First-principles data

r2SCAN+rVV10 run on bare Mo(110), Mo(CO)6 adsorbed on a full inhibitor layer of trimethoxy(phenyl)silane (bound by SiPh(OMe)3 → SiC9H13O3* + ½ H2; 1.3 per nm²), 1.54 nm² cell finished: shortest distance from the molecule's O to the surface's Mo = 2.22 Å, vertical position of the precursor's Mo atom relative to the topmost non-hydrogen atom of the unperturbed layer, positive above = 0.2 Å, adsorbate net charge from Bader analysis = -0.31 e